DFT results

According to r2SCAN on r2SCAN+rVV10 geometries, a surface Ru atom (bonded to 9 Ru, and to C of the adsorbate; 0.1 Å above the adsorbate-free surface's top heavy atom; one of 2 alike) beside intact adsorbed W(CO)6 on clean Ru(0001) (at a coverage of 0.99/nm²) (remark: at best metastable, as a reacted form is lower) has a Bader atomic charge q(Ru) in the electronic ground state of 0.07 e and a Bader charge of Ru with the core hole (hole charge included) of -0.23 e.